formula  case  theory  remark  result
a free-standing (110) film of 4 cation layers cut from rutile (P42/mnm) SnO2  bare  r²SCAN+rVV10  not checked against measurements; the k-mesh can miss a band edge  ionisation energy (mean of both faces) 7.84 eV; electron affinity (mean of both faces) 6.43 eV; calculated band gap (counting any surface states) 1.41 eV
Hf0.5Zr0.5O2:Ca (Pca2₁, 3.12% cation-site substitution, 1.56% of O sites vacant for charge balance)  (111) epitaxial film, biaxial strain of 0%, alloy modelled by one Zr16Hf15CaO63 SQS, spatially uniform switching via a tetragonal structure  DFT (LDA)  not checked against measurements  switching barrier 44.0 meV per formula unit; energy of the reversed state relative to the start, with the dopants left in place 16.3 meV per formula unit; spontaneous polarization (half the charge switched along c) 51.3 μC/cm²
antiparallel bilayer of MoSi2N4 in AbBcBbA CbBaBbC stacking  sites labeled bottom to top, uppercase for anions and lowercase for cations  rev-vdW-DF2  not checked against measurements  valence band maximum relative to the vacuum above -5.544 eV; conduction band minimum relative to the vacuum above -3.831 eV
pristine amorphous HfO2  reaction SiMe3(NMe2) → SiMe3* + NMe2* (SiMe3(NMe2) = (dimethylamino)trimethylsilane), simulation cell cross-section 1.19 nm²  r²SCAN+rVV10  one patch of a glass that a learned potential made  Si-O distance at the transition state (a bond that the reaction forms) 1.78 Å; N-Hf distance at the transition state (a bond that the reaction forms) 2.21 Å; Si-N distance at the transition state (a bond that the reaction breaks) 2.30 Å; lower bound on the transition state's imaginary frequency 85 cm-1; zero-point correction to the transition-state energy (relative to the separated reactants) 0.09 eV